## FeNb2O6 [C2/m], (001) surface, 17.9 Å film
r2SCAN+rVV10 results
largest atomic spin magnetic moment: 3.454 μB

## γ-MnO2 [C2/m], (001) surface, 15.0 Å film
HISS results
remark: not the ground state
largest atomic spin magnetic moment: 2.800 μB

## orthorhombic Cs2MnSnTe4 [Fddd], (001) surface plane, 12.7 Å thin film
DFT (r2SCAN) results
largest atomic spin magnetic moment: 4.202 μB

## monoclinic Mn2SCl2 [C2/m]
optB88-vdW results
largest atomic spin magnetic moment: 4.431 μB